First-principles data

r2SCAN predicts that Y2Zn2NiPtGe4 [C222, orthorhombic] has an average distance from Pt to its 4 nearest neighbors of 2.545 angstrom.